Rh(CH₂CHCH₂)(ads) → Rh(ads) + CH₂CHCH₂(ads) on Rh(111) by RPBE//rev-vdW-DF2 => E_a from the adsorbed reactant 0.82 eV
elementary step CCHC(C)CHCCHC* + * → CHCCHC(C)CHC* + C* on Ru(101̄1) by r²SCAN+rVV10//rev-vdW-DF2 (remark: the same calculation in rev-vdW-DF2 missed its lab check) => E_a from the adsorbed reactant 1.16 eV
loss of one F atom from adsorbed MoOF₂ to the Mo(110) surface, leaving MoOF* and F* by r²SCAN+rVV10//rev-vdW-DF2 (remark: the same calculation in rev-vdW-DF2 missed its lab check) => E_a from the adsorbed reactant 0.48 eV